Task: estimate the r²SCAN result for the Si_{i} defect in GaInZnO4 (R3m) (remark: a lower state may be missing; the spin is unsure; the guest may have taken a host atom's site).
Answer: no. of unpaired electrons for defect charge +4 0.0

Q: What does r2SCAN+rVV10 give for the reaction [C5H9O2]* + Hf(NMe2)4 → NMe2* + [C5H9O2]Hf(NMe2)3 (Hf(NMe2)4 = tetrakis(dimethylamido)hafnium) at a full inhibitor layer of pivalic acid (bound by tBuCOOH + OH* → C5H9O2* + H2O; 2.8 per nm²) on amorphous SiO2 surface bearing 4.1 OH groups per nm² (1.45 nm² supercell) (remark: not checked against measurements; one patch of a glass that a learned potential made; the slab has a lower form)?
A: The reaction energy before product desorption, relative to the separated reactants is -1.47 eV and the reaction energy to the fully separated products, referenced to the separated reactants is -0.23 eV.